First-principles data

Compound; Symmetry; System; Method; Remark; Result
HfI4 (hafnium iodide); C2/c; -; r2SCAN+rVV10//rev-vdW-DF2; "not checked against measurements; has imaginary modes"; ΔEf (from solid Hf and I₂ gas) -1.34 eV atom⁻¹
gas-phase reaction FeCpH(CO)2 → FeCpH(CO) + CO; -; -; a collision-limit estimate on ωB97M-V//PBE0-D3(BJ); "not checked against measurements; unsure, as CCSD(T) disagrees"; "upper limit of log10 k∞ (k∞ in s⁻¹) at 200 °C 3.2; upper limit of log10 k∞ (k∞ in s⁻¹) at 300 °C 6.0; upper limit of log10 k∞ (k∞ in s⁻¹) at 400 °C 8.0"
reaction ZrCl4(C2H4)(g) + e⁻ → ZrCl4⁻(g) + C2H4⁺(g) + e⁻; -; -; ωB97M-V//ωB97X-D3(BJ); not checked against measurements; thermodynamic threshold (T = 0 K) 8.76 eV
monoclinic hafnium(IV) oxide; P21/c; interstitial H adjacent to a missing Hf atom, most stable configuration of each charge state; HSE06; "it may have changed its form; not checked against measurements"; formation energy change ΔE_form at the VBM for defect charge -1 (uniaxial stress ∥ [100], -1% strain) 43 meV
N solute at the (11-22)[1-100] symmetrical tilt grain boundary in hcp Ru; -; Γ = 1/0.95 atoms/nm²; RPBE; only its sign in r2SCAN was checked against measurements; Rice-Wang change in cleavage work per impurity atom (negative when embrittling), impurity left in place on cleavage -2.12 eV
Si (elemental silicon); -; Zn substitutional adjacent to an As substitutional, charge +1, spin 1, about C3v symmetry, nucleus: Si with 4 Si at 2.36 to 2.37 Å, 5.94 Å from the atom with the most spin, mean of 6 alike; HSE06; "the ground state is unsure; probably depends on the cell's size; the isotropic part lacks core polarization"; "Si-29 contact hyperfine constant -3.92 MHz; ²⁹Si anisotropic hyperfine parameter b (with A∥ = a + 2b) -2.39 MHz"
the gas-phase reaction Al(CH3CH(CH2)CH3)2(acac) → Al(CH3CH(CH2)CH3)2 + acac; -; acac: acetylacetonate; r2SCAN-D4//PBE0-D3(BJ); not checked against measurements; enthalpy of reaction at 298 K 563.6 kJ mol⁻¹
O interstitial in amorphous In-Ga-Zn-O (In:Ga:Zn = 5:1:3); -; at a site where it rests at charge 0 as a peroxide ion, with O bonded to Zn at 2.02 Å, Zn at 2.10 Å, In at 2.23 Å, and O bonded to Zn at 2.00 Å, In at 2.31 Å, Fermi level at the conduction band minimum, against ½O2; HSE06; "a learned potential made the glass; not checked against measurements, and a related check on crystals missed; a single hole may be bound too weakly; one site in one model"; formation energy of the defect in the -1 charge state 0.01 eV
bare Mo(110); -; "tricarbonyl(trimethylenemethane)ruthenium adsorbed on a full inhibitor layer of bis(dimethylamino)dimethylsilane (bound by SiMe2(NMe2)2 → SiC6H17N2* + ½ H2; 2.0 per nm²), less one molecule per cell,, 1.54 nm² cell"; transition-state theory on r2SCAN+rVV10; "not checked against measurements; the adsorbed molecule has taken so much charge that it has all but reacted; the inhibitors move aside, over an unknown barrier; with estimated vibrations"; "Arrhenius Ea for molecular desorption at 250 °C 5.55 eV; log10 of the pre-exponential for desorption of the adsorbed molecule without reaction, in s⁻¹, at 250 °C 19.8; log10 k_des (k_des in s⁻¹) for desorption of the intact molecule at 150 °C -46.4; log10 k_des (k_des in s⁻¹) for desorption of the intact molecule at 250 °C -33.7; log10 k_des (k_des in s⁻¹) for desorption of the intact molecule at 350 °C -25.1"
gaseous Nb(NtBu)(OH); -; name: (tert-butylimido)(hydroxo)niobium; B2GP-PLYP-D3(BJ)//ωB97X-D3(BJ); "not checked against measurements; a ground state's spin is unsure; spin-contaminated"; vertical electron affinity 0.59 eV
gas-phase reaction AlH3 + NH3 → AlH2(NH2) + H2; -; -; ωB97M(2)//PBE0-D3(BJ); not checked against measurements; enthalpy of reaction at 298 K -89.0 kJ mol⁻¹
H interstitial in amorphous In-Ga-Zn-O (In:Ga:Zn = 1:3:2); -; N = 168 atoms, sample 3; HISS; "a learned potential made the glass; not checked against measurements"; "+1/-1 charge-state transition level measured downward from the CBM (each charge at its preferred site, non-hydride configurations excluded at -1) -0.46 eV; energy separation EC − ET for the +1/-1 transition between the lowest-energy sites of the two charge states -0.17 eV"
gaseous BaMe; -; name: methylbarium; B2GP-PLYP-D3(BJ)//ωB97X-D3(BJ); not checked against measurements; "vertical ionisation energy (VIE) 4.68 eV; IP_ad 4.67 eV; vertical electron affinity 0.71 eV; adiabatic electron affinity 0.74 eV; negative-ion vertical detachment energy 0.73 eV"
gaseous triisopropoxooxovanadium (VO(OiPr)3); -; V atom (bonded to 4 O), isolated molecule; r2SCAN ΔSCF on r2SCAN+rVV10 geometries; "its lab check passed, but lacked some of these elements; its calibration, in a metal, may not carry over; less sure for a transition metal in a compound"; V 2p3/2 BE (vs. E_vac, one-point calibration to experiment) 522.33 eV
freestanding monolayer h-BN with C substituted at the N site; -; -; HSE06; "a lower bound, as the guest's own compounds aren't counted; not checked against measurements"; "formation energy of the neutral defect under B-rich conditions, with C from graphite 1.74 eV; formation energy of the neutral defect under N-rich conditions, with C from graphite 4.41 eV"
amorphous InZnO_x (In/Zn = 1/5); -; "O atom (bonded to 2 In and 2 Zn; 3.26 Å from the defect) at interstitial H (charge -1; as a hydroxyl; nearest metals Zn at 2.3 Å, Zn at 2.4 Å, Zn at 2.4 Å, Zn at 2.5 Å and In at 2.8 Å)"; LAK on r2SCAN geometries; "such values missed their lab check; a learned potential made the glass; it may ionize in a larger cell; metals trap two of the electrons, and in HSE06 such forms are almost never as stable as charge +1"; electric quadrupole coupling constant C_Q of the O-17 nucleus 2.95 MHz